{"compound": "single Cu adatom at a close-packed step on Cu(100) with 50% Sn in the edge row, at every other site", "method": "transition-state theory on RPBE with r²SCAN+rVV10's prefactor", "remark": "the same calculation in r2SCAN+rVV10 missed its lab check on barriers; the adatom is metastable, as it's lower once it enters or rearranges the surface; the added element's arrangement is assumed; the prefactor is assumed, and may be tenfold off", "interlayer mass-transport rate per path, exchange mechanism, downward, at 25 °C [s⁻¹]": 1.8e+08, "interlayer mass-transport rate per path, exchange mechanism, downward, at 100 °C [s⁻¹]": 1.3e+09, "interlayer mass-transport rate per path, exchange mechanism, downward, at 250 °C [s⁻¹]": 1.3e+10, "interlayer mass-transport rate per path, exchange mechanism, downward, at 400 °C [s⁻¹]": 4.5e+10}
{"compound": "a single Ru adatom at a B step (with a triangular microfacet), with Si in every third site of its edge, of Ru(0001)", "method": "transition-state theory on PBEsol", "remark": "the same calculation in r2SCAN+rVV10 missed its lab check on barriers; functionals disagree on its spin; the added element's arrangement is assumed; the prefactor is assumed, and may be tenfold off", "interlayer mass-transport rate per path, exchange mechanism, downward, at 25 °C [s⁻¹]": 6.5e+08, "interlayer mass-transport rate per path, exchange mechanism, downward, at 100 °C [s⁻¹]": 3.7e+09, "interlayer mass-transport rate per path, exchange mechanism, downward, at 250 °C [s⁻¹]": 2.6e+10, "interlayer mass-transport rate per path, exchange mechanism, downward, at 400 °C [s⁻¹]": 7.8e+10}
{"compound": "one adsorbed cobalt atom at a step with a triangular microfacet (B type) on the (111) surface of rhodium", "method": "transition-state theory on PBEsol", "remark": "the same calculation in r2SCAN+rVV10 missed its lab check on barriers; the prefactor is assumed, and may be tenfold off", "interlayer mass-transport rate per path, exchange mechanism, downward, at 25 °C [s⁻¹]": 990000, "interlayer mass-transport rate per path, exchange mechanism, downward, at 100 °C [s⁻¹]": 2e+07, "interlayer mass-transport rate per path, exchange mechanism, downward, at 250 °C [s⁻¹]": 6.1e+08, "interlayer mass-transport rate per path, exchange mechanism, downward, at 400 °C [s⁻¹]": 4.1e+09}
{"compound": "isolated Ir adatom at an Al-alloyed B-type step edge on Ir(111) (Al in alternate edge sites)", "method": "transition-state theory on r²SCAN+rVV10", "remark": "this method missed its lab check on barriers; the adatom is metastable, as it's lower once it enters or rearranges the surface; the program warned about an electronic state; the added element's arrangement is assumed; the prefactor is assumed, and may be tenfold off; only a scale, as the barrier is under 3 kT", "interlayer mass-transport rate per path, exchange mechanism, downward, at 25 °C [s⁻¹]": 2e+11, "interlayer mass-transport rate per path, exchange mechanism, downward, at 100 °C [s⁻¹]": 3.2e+11, "interlayer mass-transport rate per path, exchange mechanism, downward, at 250 °C [s⁻¹]": 5.6e+11, "interlayer mass-transport rate per path, exchange mechanism, downward, at 400 °C [s⁻¹]": 7.6e+11}